{"compound": "amorphous Si3N4 with 4.3 NH2 and 4.3 NH per nm²", "system": "C atom (in CO2; bonded to 2 O, and to N of the surface) of reacted CO2 (turned into CH2NO2 (with NH2 from the slab, on Si)), coverage 0.86 per nm²", "method": "HSE06 ΔSCF on r2SCAN+rVV10 geometries", "remark": "not checked against measurements; one small patch, and a learned potential made the glass; the surface is metastable, as it has a lower form; other products may be lower; less sure, as electrons probably drifted into a level that the hole pulls down", "shift in C 1s core ionisation energy relative to carbon attached to 2 O in CO₂ gas [eV]": -3.50}